Simulation summary

SnInZnN3 (C222, #21) by HSE06 with spin-orbit coupling → excess of the least direct gap over the band gap by HSE06 with spin-orbit coupling 0.00 eV, narrowing of HSE06's band gap by spin-orbit coupling 0.00 eV
spinel ZnY2Se4 by HSE06 with spin-orbit coupling → excess of the least direct gap over the band gap by HSE06 with spin-orbit coupling 0.00 eV, narrowing of HSE06's band gap by spin-orbit coupling 0.15 eV
CaMgCu2As2 (R-3m) by HSE06 with spin-orbit coupling → excess of the least direct gap over the band gap by HSE06 with spin-orbit coupling 0.59 eV, narrowing of HSE06's band gap by spin-orbit coupling 0.05 eV
Cs3Ag3P2 (R-3m) by HSE06 with spin-orbit coupling → excess of the least direct gap over the band gap by HSE06 with spin-orbit coupling 0.00 eV, narrowing of HSE06's band gap by spin-orbit coupling 0.01 eV
CuSi2P3 (P31) by HSE06 with spin-orbit coupling → excess of the least direct gap over the band gap by HSE06 with spin-orbit coupling 0.34 eV, narrowing of HSE06's band gap by spin-orbit coupling 0.00 eV
BiNa5S4 (Immm, #71) by HSE06 with spin-orbit coupling → excess of the least direct gap over the band gap by HSE06 with spin-orbit coupling 0.20 eV, narrowing of HSE06's band gap by spin-orbit coupling 0.40 eV
CdMg3Se4 (P-43m, #215) by HSE06 with spin-orbit coupling → excess of the least direct gap over the band gap by HSE06 with spin-orbit coupling 0.00 eV, narrowing of HSE06's band gap by spin-orbit coupling 0.13 eV
MoSI (F-43m, #216) by HSE06 with spin-orbit coupling → excess of the least direct gap over the band gap by HSE06 with spin-orbit coupling 0.19 eV, narrowing of HSE06's band gap by spin-orbit coupling 0.06 eV
Mo4Te5Se3 (P3m1) by HSE06 with spin-orbit coupling → excess of the least direct gap over the band gap by HSE06 with spin-orbit coupling 0.00 eV, narrowing of HSE06's band gap by spin-orbit coupling 0.18 eV
hexagonal molybdenum ditelluride by HSE06 with spin-orbit coupling → excess of the least direct gap over the band gap by HSE06 with spin-orbit coupling 0.11 eV, narrowing of HSE06's band gap by spin-orbit coupling 0.05 eV
BaCaSn (Pnma) by HSE06 with spin-orbit coupling → excess of the least direct gap over the band gap by HSE06 with spin-orbit coupling 0.05 eV, narrowing of HSE06's band gap by spin-orbit coupling 0.06 eV
InHg2CuSe4 (I-42m, #121) by HSE06 with spin-orbit coupling → excess of the least direct gap over the band gap by HSE06 with spin-orbit coupling 0.00 eV, narrowing of HSE06's band gap by spin-orbit coupling 0.10 eV
Cs2NiSb2 (Cmcm) by HSE06 with spin-orbit coupling → excess of the least direct gap over the band gap by HSE06 with spin-orbit coupling 0.12 eV, narrowing of HSE06's band gap by spin-orbit coupling 0.04 eV
Al2TeS2 (I41md, #109) by HSE06 with spin-orbit coupling → excess of the least direct gap over the band gap by HSE06 with spin-orbit coupling 0.02 eV, narrowing of HSE06's band gap by spin-orbit coupling 0.07 eV
LaLi3Sb2 (P-3m1, #164) by HSE06 with spin-orbit coupling → excess of the least direct gap over the band gap by HSE06 with spin-orbit coupling 0.72 eV, narrowing of HSE06's band gap by spin-orbit coupling 0.17 eV
TiIn2Cl6 (Fm-3m, #225) by HSE06 with spin-orbit coupling → excess of the least direct gap over the band gap by HSE06 with spin-orbit coupling 0.31 eV, narrowing of HSE06's band gap by spin-orbit coupling 0.00 eV
LaPdBi (F-43m) by HSE06 with spin-orbit coupling → excess of the least direct gap over the band gap by HSE06 with spin-orbit coupling 0.47 eV, narrowing of HSE06's band gap by spin-orbit coupling 0.24 eV
La3Ti2N5I2 (I4/mmm) by HSE06 with spin-orbit coupling → excess of the least direct gap over the band gap by HSE06 with spin-orbit coupling 0.00 eV, narrowing of HSE06's band gap by spin-orbit coupling 0.06 eV
wurtzite magnesium telluride by HSE06 with spin-orbit coupling → excess of the least direct gap over the band gap by HSE06 with spin-orbit coupling 0.00 eV, narrowing of HSE06's band gap by spin-orbit coupling 0.27 eV